Computed values

HSE06 hybrid DFT run on Sn2LiSbTe4 in #10 finished: calculated band gap with SOC = 0.00 eV
r2SCAN meta-GGA run on Zn2Pt2MgLa in #164 finished: calculated band gap with SOC = 0.00 eV
r2SCAN meta-GGA run on SnPtPdSr in #160 finished: calculated band gap with SOC = 0.00 eV
r2SCAN meta-GGA run on CrCm2O6 in C2/c finished: calculated band gap with SOC = 0.84 eV
r2SCAN meta-GGA run on Na4Bi3InS8 in R-3m finished: calculated band gap with SOC = 1.54 eV
r2SCAN meta-GGA run on InAu4Sc in #65 finished: calculated band gap with SOC = 0.00 eV
HSE06 hybrid DFT run on SnPdTe in #198 finished: calculated band gap with SOC = 0.00 eV
r2SCAN meta-GGA run on Pu2CoRbS4 in #63 finished: calculated band gap with SOC = 0.00 eV
r2SCAN meta-GGA run on GaAuHf4N2 in #187 finished: calculated band gap with SOC = 0.00 eV
r²SCAN+U run on K4U3TiO12 in I4/mmm finished: calculated band gap with SOC = 1.11 eV
r²SCAN+rVV10 run on SnLa6Se5 in #12 finished: calculated band gap with SOC = 0.00 eV
r2SCAN meta-GGA run on CoNi2AuN in P4/mmm finished: calculated band gap with SOC = 0.00 eV
HSE06 hybrid DFT run on ZnMg30SrO32 in #123 finished: calculated band gap with SOC = 5.66 eV
HSE06 hybrid DFT run on BiLa2SbTe2 in #115 finished: calculated band gap with SOC = 0.00 eV
HSE06 hybrid DFT run on YGaSn in P3m1 finished: calculated band gap with SOC = 0.00 eV
r2SCAN meta-GGA run on Au2PdSr6 in #58 finished: calculated band gap with SOC = 0.00 eV